| compound | case | method | remark | solute segregation energy, referenced to a substitutional site in bulk Ru (negative values favour segregation) [eV] |
|---|---|---|---|---|
| hcp-Ru STGB (10-13)[1-210] with Mo solute | substituting for Ru 3.6 Å from the boundary plane, one solute atom per 0.67 nm² | DFT-r2SCAN | this method missed its lab check | -0.04 |